Calculated properties

Calculations on alpha-LiBi(110) (thickness t = 9.4 Å) with optB86b-vdW (remark: doubtful) yield a density of states within about 0.2 eV of the Fermi level of 0.473 states/eV per atom.
Calculations on PtPdSn8 (C222) with PBE yield a density of states within about 0.2 eV of the Fermi level of 0.358 states/eV per atom.
Calculations on monoclinic ordered TiSi₀.₅Ge₀.₅ (C2/m) with SCAN yield a density of states within about 0.2 eV of the Fermi level of 0.472 states/eV per atom.
Calculations on the (010) surface of ScNbSi4 (Amm2) (5.5 Å film) with PBE yield a density of states within about 0.2 eV of the Fermi level of 0.827 states/eV per atom.
With PBE, we obtain for orthorhombic scandium aluminum arsenide Sc₂AlAs₃ (Immm) a density of states within about 0.2 eV of the Fermi level of 0.176 states/eV per atom.
With PBE+D3(BJ), we obtain for trigonal B₂S₂Te (P3̄m1) a density of states within about 0.2 eV of the Fermi level of 0.284 states/eV per atom.
With rVV10, we obtain for orthorhombic platinum nickel silicide PtNiSi₂(100) (Pmn2₁) (thickness t = 5.2 Å) a density of states within about 0.2 eV of the Fermi level of 0.448 states/eV per atom.
Calculations on tetragonal titanium antimonide TiSb₂(101) (I4/mcm) (thickness t = 6.5 Å) with r²SCAN yield a density of states within about 0.2 eV of the Fermi level of 0.500 states/eV per atom.
Calculations on the (010) face of orthorhombic ZrGa₂ intermetallic (Cmmm) (thickness t = 19.5 Å) with LDA yield a density of states within about 0.2 eV of the Fermi level of 0.368 states/eV per atom.
With PBEsol, we obtain for the (110) face of orthorhombic FeCo₂Pt intermetallic (Pmmm) (thickness t = 8.4 Å) a density of states within about 0.2 eV of the Fermi level of 0.983 states/eV per atom, a spin polarisation near the Fermi level of -57.10 % and a largest spin moment on one atom of 2.820 μB.
Calculations on the (11-20) surface of delafossite PdCoO2 (R-3m) (5.6 Å film) with PBEsol yield a density of states within about 0.2 eV of the Fermi level of 0.665 states/eV per atom.
With PBE, we obtain for CuAu-type NaBi(101) (thickness t = 8.5 Å) a density of states within about 0.2 eV of the Fermi level of 0.391 states/eV per atom.
Calculations on the (11-20) surface of Si3C2Sn (P3m1) (7.0 Å film) with rev-vdW-DF2 yield a density of states within about 0.2 eV of the Fermi level of 0.177 states/eV per atom.
With LDA, we obtain for the (100) face of tetragonal KIn₂Ga₂ intermetallic (I4/mmm) (thickness t = 11.5 Å) (remark: doubtful) a density of states within about 0.2 eV of the Fermi level of 0.444 states/eV per atom.
With r²SCAN, we obtain for monoclinic ordered NbAs₀.₇₅P₀.₂₅(010) (Cm) (thickness t = 8.5 Å) a density of states within about 0.2 eV of the Fermi level of 0.602 states/eV per atom.
With PBE, we obtain for a (010) film of Ba3Al2Si2 (about 10 Å thick, with Sr for the outermost Ba) a density of states within about 0.2 eV of the Fermi level of 0.664 states/eV per atom.
With r2SCAN+rVV10, we obtain for tetragonal gold thallium selenide AuTlSe₂ (I4̄m2) a density of states within about 0.2 eV of the Fermi level of 0.730 states/eV per atom and a mean Fermi velocity of 3.982 10⁵ m/s.
With PBEsol, we obtain for the (001) surface of AuCuSn2 (Pnnm) (8.6 Å film) (remark: doubtful) a density of states within about 0.2 eV of the Fermi level of 0.362 states/eV per atom.
Calculations on the (001) surface of AuBe (P213) (7.0 Å film) with LDA yield a density of states within about 0.2 eV of the Fermi level of 0.311 states/eV per atom.
Calculations on the (010) surface of CoFe (P21/m) (9.9 Å film) with AM05 yield a density of states within about 0.2 eV of the Fermi level of 0.996 states/eV per atom, a spin polarisation near the Fermi level of -68.46 % and a largest spin moment on one atom of 2.776 μB.
Calculations on the (11-20) surface of alpha-Ti (P63/mmc) (8.7 Å film) with PBE (remark: doubtful) yield a density of states within about 0.2 eV of the Fermi level of 1.026 states/eV per atom.
With PBEsol, we obtain for the (001) surface of PdAu2 (I4/mmm) (5.9 Å film) (remark: doubtful) a density of states within about 0.2 eV of the Fermi level of 0.451 states/eV per atom.
With WC, we obtain for a (001) film of nickel oxide NiO (roughly 8 Å in thickness, outermost Ni sites occupied by Cd) a density of states within about 0.2 eV of the Fermi level of 0.470 states/eV per atom.
Calculations on rhombohedral In(101̄1) (R3̄m) (thickness t = 14.4 Å) with PW91 (remark: doubtful) yield a density of states within about 0.2 eV of the Fermi level of 0.571 states/eV per atom.
With r²SCAN, we obtain for a (10-10) film of tantalum molybdenum nitride TaMoN₂ (roughly 8 Å in thickness, outermost N sites occupied by As) a density of states within about 0.2 eV of the Fermi level of 0.536 states/eV per atom.
Calculations on a (100) film of IrRh₅ intermetallic (~13 Å slab cut parallel to {111} of the cubic parent structure, with Pt occupying the outermost Rh sites) with LDA (remark: doubtful) yield a density of states within about 0.2 eV of the Fermi level of 1.427 states/eV per atom.
Calculations on the (001) surface of Mg2AgCuAs2 (P-4m2) (6.6 Å film) with PBE (remark: doubtful) yield a density of states within about 0.2 eV of the Fermi level of 0.079 states/eV per atom.
With PBE, we obtain for the (010) surface of W5Mo (Cmmm) (6.8 Å film) (remark: doubtful) a density of states within about 0.2 eV of the Fermi level of 0.955 states/eV per atom.
With RPBE, we obtain for the (001) surface of NiSi (Pmmn) (9.4 Å film) a density of states within about 0.2 eV of the Fermi level of 0.509 states/eV per atom.
Calculations on the (100) face of monoclinic TiNb₂Al₉ intermetallic (C2/m) (thickness t = 13.6 Å) with r2SCAN+rVV10 yield a density of states within about 0.2 eV of the Fermi level of 0.463 states/eV per atom.
With r²SCAN, we obtain for a sheet of monoclinic niobium molybdenum sulfide NbMoS₄ (Cm) (thickness 1 layer) a density of states within about 0.2 eV of the Fermi level of 0.438 states/eV per atom.
Calculations on a sheet of monoclinic zirconium tin telluride ZrSnTe₄ (P2/m) (2-layer slab) with LDA yield a density of states within about 0.2 eV of the Fermi level of 0.392 states/eV per atom.